With r2SCAN meta-GGA, we obtain for the (11-20) surface of InGa3AlP5 [R3m] (7.8 Å film) an ionization energy of 5.66 eV.
Calculations on a (110) slab of FePt2Ni [P4/mmm, no. 123] (5.8 Å film) with DFT (PBE) yield a work function of 5.10 eV.
Calculations on a (10-10) slab of TaNbN2 [P-3m1, no. 164] (7.5 Å film) with DFT (PBEsol) yield a mean distance to the nearest neighbour of 2.144 Å, a distance between the film's outermost nuclei of 6.257 Å and a shortest distance between two atoms of 2.082 Å.
Calculations on the (11-20) surface of Ti2CS [P63/mmc] (6.3 Å film) with DFT (PBEsol) yield a work function of 3.87 eV.
Calculations on a (111) slab of fcc elemental rhodium (10.9 Å film) with DFT-LDA (remark: doubtful: the k-mesh, or the interpolation on it, may be too coarse) yield a density of states within about 0.2 eV of the Fermi level of 1.531 states/eV per atom.
Calculations on InAl3As4 [Cm, no. 8] with HSE06@PBE yield a calculated band gap of 2.00 eV.
Calculations on the (0001) surface of α-quartz GeO2 [P3121] (7.6 Å film) with PBE0@PBE yield a calculated smallest direct gap of 5.387 eV. In experiments on bulk GeO2 (hexagonal, quartz type, P3121), the band gap is 6.6 eV.
With PET-MAD-S 1.6 (machine-learned potential), we obtain for Ga6Sb4AsP [Cm, no. 8] a shear modulus (Hill average) of 34.83 GPa, a Young's modulus (Hill average) of 86.25 GPa, a highest zone-centre vibration of the computed cell of 332.5 cm⁻¹, an energy of mixing from Ga3Sb2As and Ga3Sb2P in the Imm2 structure of 0.671 meV/atom, a Poisson's ratio (Hill average) of 0.238 and a Vickers hardness (empirical estimate) of 5.260 GPa.
With SCAN, we obtain for titanium orthosilicate [Cmmm, no. 65] a mean electron mass of 0.90 m_e.
With GFN1-xTB (tight binding), we obtain for a substitutional P impurity at the C site (P_C) (site 2 of 2) in Ge5C3 [Pmm2, no. 25] (8.33% P) a density of states within about 0.4 eV of the Fermi level of 0.095 states/eV per atom.
Calculations on Zn4TiSiO8 [F-43m, no. 216] with DFT (PBEsol) yield a highest zone-centre vibration of the computed cell of 777.8 cm⁻¹, a Poisson's ratio (Hill average) of 0.355, a longitudinal speed of sound in a polycrystal of 7.029 km/s, a transverse speed of sound in a polycrystal of 3.330 km/s and an elastic Debye temperature of 514.7 K.
With DFT (PBEsol), we obtain for Cd substituting for Al (site 2 of 4) in InAl2N3 [P3m1] (1 in 12) a substitution energy of 5.03 eV.
Calculations on a neutral In antisite on the P site (In_P) in CuPt-ordered In2PAs (28-atom cell, from the pure elements) with DFT (PBE) (remark: doubtful: it includes the strain energy of another functional's geometry) yield a defect formation energy of 2.64 eV.
Calculations on a (100) slab of NbWSi4 [C2/m, no. 12] (4.0 Å film) with r2SCAN meta-GGA yield a work function of 4.43 eV.
With DFT (PBE), we obtain for IrCoSi4 [R-3m, no. 166] a density of states within about 0.4 eV of the Fermi level of 0.340 states/eV per atom.
With PET-OMat-S (machine-learned potential), we obtain for In2Ga2AlP5 [Cm, no. 8] a shear modulus (Hill average) of 39.93 GPa, a Young's modulus (Hill average) of 100.5 GPa, a Poisson's ratio (Hill average) of 0.258, a Vickers hardness (empirical estimate) of 6.029 GPa, a longitudinal speed of sound in a polycrystal of 5.539 km/s and a transverse speed of sound in a polycrystal of 3.163 km/s.